Simulation summary

| Crystal | Space group | Functional | Result |
|---|---|---|---|
| ZrTi2Pt3GeSi2 | Cm | GW (G0W0@r²SCAN) | calculated band gap 1.5 eV |
| rhombohedral Sc₂MgSe₄ | #160 | DFT-r2SCAN | hole mass (harmonic mean over directions) 0.445 m_e |
| orthorhombic Ag₂GeTe₂S | #36 | DFT (LDA) | highest zone-centre vibration of the computed cell 311.5 cm⁻¹ |
| BaScHg2Al2 | P-3m1 | SCAN | calculated band gap 0.0 eV |